Computed values

Q: What does r2SCAN meta-GGA give for CuNiZr$_4$ (space group I422)?
A: The net moment is 0.00 μB per atom.